First-principles data

gas-phase dissociation MoMe(CO)2 → MoMe(CO) + CO by B2GP-PLYP-D3(BJ)//ωB97X-D3(BJ) (remark: not checked against measurements) -> energy required to break the bond at T = 0 K 2.07 eV
gas-phase dissociation Nb(NtBu)H → NbH + NtBu by r2SCAN-D4//ωB97X-D3(BJ) (remark: not checked against measurements) -> energy required to break the bond at T = 0 K 5.24 eV
splitting of a free TaH2Cl molecule into neutral TaH2 and Cl fragments by ωB97M-V//ωB97X-D3(BJ) (remark: not checked against measurements; a ground state's spin is unsure) -> energy required to break the bond at T = 0 K 5.27 eV
the gas-phase dissociation PH2I → PHI + H by CCSD(T)//ωB97X-D3(BJ) (remark: not checked against measurements) -> energy required to break the bond at T = 0 K 3.25 eV
gas-phase dissociation BMe2(NH3) → BMe(NH3) + CH3 by ωB97M-V//ωB97X-D3(BJ) (remark: not checked against measurements) -> energy required to break the bond at T = 0 K 3.60 eV
gas-phase dissociation Ta(NtBu)H2 → TaH2 + NtBu by ωB97M-V//ωB97X-D3(BJ) (remark: not checked against measurements; a ground state's spin is unsure) -> energy required to break the bond at T = 0 K 6.30 eV
the gas-phase dissociation WH2Cl → WHCl + H by CCSD(T)//ωB97X-D3(BJ) (remark: not checked against measurements) -> energy required to break the bond at T = 0 K 2.93 eV
the gas-phase dissociation Al(EtCp)Me2 → Al(EtCp)Me + CH3 by r2SCAN-D4//ωB97X-D3(BJ) (remark: not checked against measurements) -> energy required to break the bond at T = 0 K 3.02 eV